Relaxed structures from a DFT study of Ir on Si's site at the 30° Shockley partial in Si (Fd-3m)

They can include metastable forms and reference structures, such as a clean host or a free molecule. Learned potentials proposed many of the starting structures, and made any amorphous part.

The defect in the dipole's cell (IrSi575, charge +1), relaxed in r2SCAN:
576
Lattice="20.5541 -18.8822 0.9265 19.5229 18.8822 -0.7957 0 0 15.3992" pbc="T T T"
Si 11.992 9.03 -0.32
Si 27.564 9.826 -0.264
Si 16.499 5.888 -0.152
Si 25.379 6.671 -0.174
Si 25.36 9.02 -0.184
Si 14.232 9.811 -0.204
Si 14.258 12.18 -0.183
Si 16.55 3.532 -0.085
Si 23.226 3.53 -0.071
Si 23.169 5.882 -0.125
Si 18.724 6.668 -0.123
Si 18.705 9.025 -0.139
Si 20.929 9.806 -0.134
Si 20.939 12.162 -0.105
Si 23.158 12.948 -0.131
Si 16.5 12.955 -0.118
Si 23.194 15.304 -0.065
Si 21.018 2.74 -0.046
Si 16.559 15.315 -0.043
Si 18.802 16.107 -0.017
Si 12.38 -0.412 0.14
Si 18.914 -0.399 0.081
Si 14.552 0.388 0.067
Si 21.119 0.386 0.061
Si 12.423 -2.78 0.266
Si 25.759 -2.746 0.252
Si 28.089 -6.658 0.402
Si 10.288 -6.038 0.435
Si 10.285 -3.729 0.436
Si 30.329 -3.441 0.443
Si 30.324 -5.835 0.502
Si 8.047 -6.725 0.556
Si 5.878 -2.774 0.671
Si 32.599 -2.713 0.823
Si 5.952 -0.394 0.849
Si 3.788 0.408 0.941
Si 39.553 -0.408 1.067
Si 37.361 0.397 1.122
Si 4.064 2.763 1.164
Si 6.332 3.529 1.244
Si 32.817 -0.367 1.281
Si 6.377 5.894 1.319
Si 33.1 3.618 1.438
Si 33.14 5.952 1.484
Si 8.626 6.648 1.517
Si 28.692 6.721 1.616
Si 28.685 9.058 1.632
Si 10.875 9.841 1.577
Si 9.186 -0.627 1.717
Si 10.949 2.693 1.68
Si 30.9 2.868 1.658
Si 13.135 5.879 1.679
Si 26.499 5.896 1.739
Si 15.356 9.031 1.735
Si 13.173 3.516 1.762
Si 26.546 3.545 1.793
Si 19.841 5.881 1.811
Si 15.366 6.668 1.757
Si 22.058 6.664 1.802
Si 22.036 9.016 1.788
Si 17.588 9.81 1.782
Si 24.252 9.799 1.751
Si 24.253 12.148 1.776
Si 17.606 12.17 1.811
Si 19.836 12.953 1.829
Si 28.826 -0.382 1.947
Si 24.477 0.39 1.942
Si 17.679 2.743 1.862
Si 24.348 2.743 1.853
Si 19.897 3.526 1.868
Si 19.887 15.31 1.901
Si 22.113 16.106 1.884
Si 15.597 -0.401 2.041
Si 22.272 -0.401 1.978
Si 11.246 0.366 2.037
Si 17.802 0.391 2.004
Si 17.95 -16.119 2.095
Si 20.181 -15.318 2.072
Si 20.178 -3.535 2.112
Si 15.726 -2.755 2.128
Si 22.396 -2.753 2.118
Si 20.241 -12.962 2.151
Si 15.827 -12.154 2.208
Si 22.471 -12.178 2.167
Si 15.825 -9.806 2.232
Si 22.486 -9.819 2.196
Si 18.041 -9.024 2.193
Si 24.719 -9.041 2.243
Si 18.017 -6.672 2.18
Si 24.708 -6.679 2.221
Si 13.572 -5.908 2.243
Si 20.234 -5.889 2.169
Si 13.527 -3.554 2.192
Si 26.901 -3.528 2.219
Si 11.388 -9.075 2.347
Si 26.939 -5.891 2.3
Si 9.17 -2.887 2.328
Si 29.125 -2.708 2.301
Si 30.884 0.61 2.268
Si 29.2 -9.851 2.401
Si 11.378 -6.733 2.366
Si 31.45 -6.658 2.461
Si 6.941 -5.957 2.5
Si 6.961 -3.619 2.546
Si 33.698 -5.902 2.658
Si 33.744 -3.536 2.734
Si 7.256 0.364 2.697
Si 36.012 -2.774 2.816
Si 2.717 -0.407 2.859
Si 0.526 0.397 2.912
Si 36.29 -0.42 3.039
Si 34.126 0.381 3.129
Si 7.476 2.705 3.152
Si 34.204 2.756 3.309
Si 32.026 6.718 3.428
Si 9.746 3.432 3.536
Si 29.786 3.718 3.548
Si 9.752 5.824 3.476
Si 29.787 6.025 3.544
Si 11.992 9.03 3.531
Si 11.987 6.649 3.577
Si 14.23 9.815 3.648
Si 27.58 9.811 3.586
Si 14.318 2.736 3.728
Si 27.649 2.766 3.717
Si 16.493 5.884 3.699
Si 23.18 5.882 3.724
Si 18.72 6.666 3.727
Si 25.39 6.674 3.674
Si 18.705 9.024 3.71
Si 25.367 9.024 3.665
Si 20.929 9.807 3.716
Si 14.251 12.185 3.671
Si 20.944 12.164 3.743
Si 23.167 12.95 3.717
Si 16.494 12.954 3.739
Si 27.693 0.4 3.843
Si 21.026 2.741 3.802
Si 16.544 3.526 3.767
Si 23.235 3.529 3.778
Si 16.548 15.313 3.816
Si 23.215 15.308 3.78
Si 18.788 16.105 3.84
Si 18.956 -0.395 3.92
Si 25.521 -0.401 3.915
Si 14.439 0.385 3.949
Si 21.161 0.389 3.9
Si 21.266 -16.117 3.994
Si 16.881 -15.311 4.046
Si 23.511 -15.322 4.019
Si 19.057 -2.749 4.027
Si 12.226 -0.43 4.046
Si 16.921 -12.956 4.114
Si 23.575 -12.963 4.095
Si 19.14 -12.17 4.085
Si 19.147 -9.814 4.114
Si 21.371 -9.033 4.118
Si 21.35 -6.676 4.103
Si 16.904 -5.891 4.105
Si 23.576 -5.898 4.131
Si 16.849 -3.539 4.052
Si 23.524 -3.542 4.065
Si 12.416 -2.776 4.123
Si 25.743 -2.748 4.106
Si 25.818 -12.188 4.161
Si 12.511 -9.833 4.244
Si 25.843 -9.821 4.182
Si 14.715 -9.027 4.165
Si 14.695 -6.679 4.156
Si 28.083 -9.041 4.298
Si 28.091 -6.661 4.251
Si 10.246 -5.921 4.291
Si 30.33 -5.842 4.348
Si 10.227 -3.559 4.298
Si 30.343 -3.454 4.287
Si 8.046 -6.726 4.407
Si 5.918 -2.793 4.513
Si 6.131 -0.431 4.636
Si 32.627 -2.735 4.657
Si 3.923 0.39 4.745
Si 30.932 0.609 4.722
Si 32.983 -0.405 5.025
Si 39.493 -0.409 4.957
Si 37.3 0.393 5.023
Si 4.076 2.754 5.002
Si 6.342 3.518 5.077
Si 6.384 5.886 5.16
Si 33.126 3.615 5.255
Si 33.143 5.949 5.324
Si 30.93 2.861 5.373
Si 8.63 6.645 5.363
Si 10.874 9.841 5.428
Si 10.921 2.679 5.545
Si 13.126 5.869 5.532
Si 28.695 6.723 5.507
Si 28.688 9.059 5.504
Si 13.158 3.5 5.615
Si 26.54 3.547 5.642
Si 26.499 5.898 5.595
Si 15.36 6.661 5.608
Si 22.06 6.663 5.648
Si 15.354 9.024 5.583
Si 22.036 9.016 5.636
Si 17.588 9.805 5.632
Si 24.252 9.796 5.601
Si 24.25 12.144 5.63
Si 28.984 -0.361 5.694
Si 17.686 2.745 5.71
Si 24.344 2.744 5.712
Si 19.903 3.528 5.717
Si 19.844 5.882 5.658
Si 17.61 12.165 5.658
Si 19.84 12.951 5.676
Si 19.895 15.309 5.744
Si 22.123 16.106 5.724
Si 15.632 -0.4 5.846
Si 17.829 0.393 5.825
Si 24.443 0.39 5.836
Si 20.179 -15.318 5.936
Si 22.247 -0.402 5.857
Si 17.952 -16.12 5.956
Si 20.237 -12.96 6.004
Si 22.467 -12.173 6.02
Si 22.487 -9.814 6.047
Si 18.04 -9.024 6.044
Si 18.015 -6.671 6.033
Si 20.232 -5.89 6.022
Si 13.535 -3.556 6.041
Si 20.175 -3.536 5.965
Si 15.732 -2.754 5.97
Si 22.391 -2.755 5.971
Si 11.09 0.347 5.987
Si 15.828 -12.152 6.05
Si 15.825 -9.804 6.08
Si 24.721 -9.034 6.095
Si 24.714 -6.671 6.071
Si 13.577 -5.908 6.085
Si 26.949 -5.881 6.146
Si 26.916 -3.513 6.063
Si 29.152 -2.693 6.134
Si 29.2 -9.854 6.25
Si 11.387 -9.068 6.174
Si 11.381 -6.732 6.172
Si 31.444 -6.658 6.315
Si 9.145 -2.88 6.305
Si 6.936 -5.96 6.355
Si 6.943 -3.624 6.425
Si 33.69 -5.901 6.517
Si 33.731 -3.533 6.599
Si 35.993 -2.769 6.675
Si 2.778 -0.406 6.657
Si 0.585 0.397 6.722
Si 7.092 0.391 6.65
Si 36.154 -0.406 6.933
Si 9.142 -0.626 6.96
Si 33.949 0.416 7.039
Si 7.447 2.722 7.02
Si 34.163 2.774 7.167
Si 9.745 5.829 7.33
Si 32.03 6.716 7.268
Si 9.731 3.441 7.391
Si 29.848 3.548 7.374
Si 29.831 5.907 7.386
Si 11.983 6.649 7.428
Si 11.992 9.029 7.38
Si 27.566 9.824 7.434
Si 16.499 5.888 7.548
Si 25.382 6.67 7.524
Si 25.362 9.018 7.516
Si 14.232 9.809 7.496
Si 14.258 12.176 7.516
Si 27.851 0.418 7.635
Si 14.331 2.736 7.574
Si 27.661 2.763 7.558
Si 16.551 3.532 7.614
Si 23.232 3.53 7.632
Si 23.172 5.882 7.576
Si 18.724 6.668 7.577
Si 18.705 9.025 7.561
Si 20.929 9.806 7.566
Si 20.939 12.162 7.594
Si 23.158 12.948 7.568
Si 16.5 12.952 7.584
Si 23.194 15.304 7.634
Si 25.637 -0.397 7.733
Si 21.023 2.74 7.656
Si 16.56 15.312 7.656
Si 18.802 16.106 7.683
Si 21.282 -16.118 7.841
Si 12.38 -0.412 7.84
Si 18.915 -0.397 7.782
Si 14.552 0.389 7.767
Si 21.12 0.387 7.762
Si 16.859 -15.315 7.901
Si 23.525 -15.324 7.864
Si 23.581 -12.965 7.939
Si 19.134 -12.172 7.937
Si 16.841 -3.536 7.904
Si 23.532 -3.536 7.913
Si 19.049 -2.75 7.879
Si 16.911 -12.957 7.962
Si 25.824 -12.194 8.005
Si 19.147 -9.815 7.964
Si 25.845 -9.825 8.029
Si 14.709 -9.031 8.014
Si 21.371 -9.031 7.969
Si 14.684 -6.682 8.008
Si 21.355 -6.674 7.952
Si 16.895 -5.89 7.957
Si 23.582 -5.893 7.98
Si 12.423 -2.78 7.965
Si 25.758 -2.747 7.951
Si 12.497 -9.82 8.093
Si 28.083 -9.042 8.147
Si 28.087 -6.661 8.101
Si 10.29 -6.04 8.136
Si 10.286 -3.731 8.137
Si 30.326 -3.445 8.141
Si 30.322 -5.837 8.201
Si 8.049 -6.727 8.255
Si 5.878 -2.775 8.371
Si 32.598 -2.722 8.524
Si 5.953 -0.394 8.548
Si 3.788 0.408 8.64
Si 39.553 -0.409 8.768
Si 37.361 0.395 8.818
Si 4.064 2.763 8.862
Si 6.333 3.529 8.942
Si 32.82 -0.38 8.977
Si 6.377 5.894 9.018
Si 33.108 3.616 9.141
Si 33.139 5.95 9.173
Si 8.626 6.647 9.217
Si 30.905 2.874 9.342
Si 28.697 6.72 9.306
Si 28.687 9.056 9.331
Si 10.875 9.84 9.277
Si 9.186 -0.628 9.416
Si 10.949 2.693 9.379
Si 13.135 5.879 9.379
Si 26.504 5.896 9.439
Si 15.356 9.03 9.435
Si 24.252 9.798 9.45
Si 13.173 3.516 9.461
Si 26.562 3.544 9.493
Si 19.841 5.881 9.51
Si 15.366 6.668 9.457
Si 22.059 6.664 9.501
Si 22.037 9.016 9.487
Si 17.588 9.81 9.483
Si 24.254 12.147 9.475
Si 17.606 12.17 9.512
Si 19.836 12.952 9.529
Si 28.834 -0.378 9.646
Si 24.482 0.39 9.641
Si 17.68 2.744 9.562
Si 24.359 2.743 9.559
Si 19.897 3.526 9.568
Si 19.888 15.309 9.6
Si 22.113 16.105 9.583
Si 15.596 -0.401 9.741
Si 22.275 -0.4 9.678
Si 11.246 0.366 9.736
Si 17.802 0.391 9.703
Si 17.954 -16.121 9.795
Si 20.185 -15.318 9.785
Si 20.241 -12.962 9.849
Si 20.179 -3.534 9.812
Si 15.726 -2.755 9.828
Si 22.397 -2.752 9.817
Si 15.826 -12.153 9.902
Si 22.472 -12.178 9.867
Si 15.825 -9.806 9.927
Si 22.487 -9.819 9.896
Si 18.041 -9.024 9.891
Si 24.72 -9.04 9.943
Si 18.017 -6.671 9.878
Si 24.709 -6.678 9.921
Si 13.571 -5.908 9.942
Si 20.235 -5.889 9.869
Si 13.528 -3.554 9.892
Si 26.902 -3.527 9.917
Si 11.388 -9.074 10.047
Si 26.94 -5.891 9.999
Si 9.17 -2.887 10.028
Si 29.126 -2.706 9.999
Si 30.894 0.619 9.96
Si 29.2 -9.852 10.101
Si 11.378 -6.732 10.073
Si 31.449 -6.659 10.16
Si 6.942 -5.958 10.199
Si 6.961 -3.619 10.246
Si 33.699 -5.908 10.357
Si 33.745 -3.544 10.431
Si 7.257 0.364 10.396
Si 36.011 -2.773 10.514
Si 2.719 -0.408 10.559
Si 0.529 0.398 10.611
Si 36.296 -0.417 10.74
Si 34.126 0.379 10.822
Si 7.477 2.705 10.851
Si 34.195 2.763 11.027
Si 32.021 6.701 11.114
Si 9.747 3.432 11.236
Si 29.811 3.73 11.232
Si 9.752 5.824 11.176
Si 29.78 6.034 11.247
Si 11.992 9.031 11.231
Si 11.988 6.649 11.277
Si 14.23 9.814 11.348
Si 27.579 9.81 11.284
Si 14.317 2.736 11.427
Si 27.664 2.764 11.428
Si 16.493 5.884 11.399
Si 23.18 5.881 11.423
Si 18.719 6.665 11.427
Si 25.39 6.674 11.371
Si 18.705 9.023 11.41
Si 25.366 9.024 11.364
Si 20.929 9.807 11.415
Si 14.252 12.184 11.372
Si 20.945 12.164 11.442
Si 23.167 12.95 11.416
Si 16.493 12.957 11.439
Si 27.702 0.4 11.543
Si 21.027 2.741 11.501
Si 16.543 3.526 11.466
Si 23.236 3.528 11.477
Si 16.547 15.319 11.517
Si 23.216 15.307 11.479
Si 18.789 16.105 11.539
Si 18.956 -0.396 11.619
Si 25.527 -0.399 11.615
Si 14.438 0.385 11.648
Si 21.161 0.388 11.599
Si 21.278 -16.117 11.695
Si 23.52 -15.321 11.721
Si 19.057 -2.75 11.726
Si 12.226 -0.43 11.746
Si 16.886 -15.301 11.764
Si 16.925 -12.951 11.807
Si 23.577 -12.962 11.795
Si 19.145 -12.168 11.784
Si 19.148 -9.812 11.813
Si 21.372 -9.031 11.818
Si 21.351 -6.675 11.802
Si 16.904 -5.893 11.805
Si 23.578 -5.897 11.831
Si 16.849 -3.54 11.752
Si 23.525 -3.541 11.765
Si 12.416 -2.776 11.822
Si 25.746 -2.746 11.805
Si 25.819 -12.188 11.86
Si 25.844 -9.82 11.882
Si 14.715 -9.031 11.862
Si 14.693 -6.68 11.856
Si 28.091 -6.66 11.95
Si 12.513 -9.837 11.95
Si 28.084 -9.041 11.998
Si 10.245 -5.919 11.992
Si 30.33 -5.843 12.048
Si 10.226 -3.557 12
Si 30.341 -3.455 11.985
Si 8.045 -6.726 12.107
Si 5.919 -2.793 12.213
Si 32.625 -2.739 12.349
Si 6.133 -0.431 12.336
Si 3.926 0.39 12.445
Si 30.948 0.625 12.416
Si 32.987 -0.413 12.717
Si 39.498 -0.41 12.657
Si 37.306 0.395 12.723
Si 4.083 2.754 12.702
Si 6.346 3.518 12.777
Si 6.386 5.887 12.859
Ir 33.137 3.607 12.953
Si 33.138 5.918 13.019
Si 30.956 2.886 13.083
Si 8.631 6.646 13.062
Si 10.874 9.842 13.128
Si 10.921 2.679 13.244
Si 13.126 5.869 13.232
Si 28.69 6.725 13.209
Si 28.684 9.061 13.206
Si 13.158 3.501 13.315
Si 26.543 3.548 13.342
Si 26.495 5.9 13.296
Si 15.36 6.661 13.308
Si 22.06 6.663 13.346
Si 15.354 9.025 13.283
Si 22.036 9.016 13.335
Si 17.588 9.806 13.331
Si 24.251 9.797 13.299
Si 24.249 12.145 13.329
Si 28.988 -0.348 13.4
Si 17.684 2.745 13.408
Si 24.344 2.743 13.411
Si 19.9 3.527 13.414
Si 19.843 5.881 13.357
Si 17.61 12.166 13.357
Si 19.841 12.951 13.375
Si 19.895 15.309 13.443
Si 22.124 16.106 13.423
Si 15.632 -0.401 13.546
Si 17.828 0.392 13.524
Si 24.444 0.39 13.535
Si 20.191 -15.316 13.635
Si 22.246 -0.403 13.556
Si 17.967 -16.12 13.655
Si 20.239 -12.959 13.703
Si 15.833 -12.169 13.749
Si 22.469 -12.172 13.72
Si 22.489 -9.812 13.746
Si 18.039 -9.032 13.743
Si 18.01 -6.676 13.733
Si 20.23 -5.894 13.721
Si 13.534 -3.557 13.74
Si 20.173 -3.539 13.665
Si 15.731 -2.755 13.669
Si 22.39 -2.756 13.671
Si 11.089 0.347 13.686
Si 15.816 -9.808 13.779
Si 24.724 -9.032 13.794
Si 24.717 -6.667 13.77
Si 13.576 -5.91 13.785
Si 26.953 -5.876 13.846
Si 26.92 -3.506 13.763
Si 29.161 -2.686 13.835
Si 29.201 -9.853 13.949
Si 11.385 -9.071 13.873
Si 11.38 -6.732 13.872
Si 31.444 -6.657 14.015
Si 9.144 -2.877 14.005
Si 6.935 -5.96 14.054
Si 6.943 -3.623 14.124
Si 33.69 -5.898 14.216
Si 33.729 -3.528 14.299
Si 35.99 -2.762 14.375
Si 2.78 -0.407 14.356
Si 0.588 0.398 14.422
Si 7.092 0.392 14.35
Si 36.156 -0.392 14.633
Si 9.142 -0.624 14.66
Si 33.937 0.42 14.727
Si 7.448 2.723 14.721
Si 34.143 2.796 14.842
Si 9.745 5.83 15.03
Si 32.021 6.699 14.982
Si 9.732 3.441 15.092
Si 29.848 3.556 15.094
Si 29.819 5.911 15.091
Si 11.984 6.649 15.128
Si 27.848 0.418 15.338
Si 14.33 2.736 15.273
Si 27.654 2.762 15.259
Si 25.633 -0.396 15.433
Si 21.291 -16.117 15.54
Si 16.862 -15.303 15.579
Si 23.531 -15.323 15.563
Si 23.583 -12.964 15.639
Si 19.139 -12.169 15.636
Si 16.84 -3.538 15.604
Si 23.532 -3.535 15.612
Si 19.049 -2.752 15.578
Si 16.915 -12.951 15.667
Si 25.825 -12.193 15.704
Si 19.148 -9.813 15.664
Si 25.846 -9.823 15.729
Si 14.709 -9.036 15.716
Si 21.373 -9.03 15.668
Si 14.683 -6.683 15.708
Si 21.356 -6.673 15.652
Si 16.894 -5.893 15.657
Si 23.583 -5.893 15.679
Si 12.499 -9.823 15.785
Si 28.085 -9.04 15.846
